Formula, Space group, Case, Functional, Average volume per atom [A^3/atom]
In2Ca2AsSb, #99, -, PET-OMAD-S (machine-learned potential), 27.9
Mo4Ag, #139, -, PBEsol, 15.8
BaSrHf2O6, #38, -, SevenNet-l3i5 (machine-learned potential), 14.5
CdZnSn2O6, #146, -, PBEsol, 12.1
Ba2CaTi3O9, #65, -, rigid-ion Morse (force field), 12.4
Co3NiSi8, #166, at 5 GPa, PW91, 12.6
RhCu, #221, at 12 GPa, r2SCAN, 12.1
SiAl6, #12, -, PET-OMat-S (machine-learned potential), 16.2